α-cristobalite SiO2(101) with 4.9 single silanols per nm², reaction O-GeMe3* + H → O-GeMe2* + CH4 (ligand's removal by a hydrogen atom; following O-H* + GeMe4 → O-GeMe3* + CH4; the grafted Ge is bonded to one O of the surface), 1.63 nm² cell by r2SCAN+rVV10 → TS bond length of the new H-C bond 1.50 Å, TS bond length of the scissile Ge-C bond 2.21 Å, lower bound on the magnitude of the TS imaginary frequency 996 cm⁻¹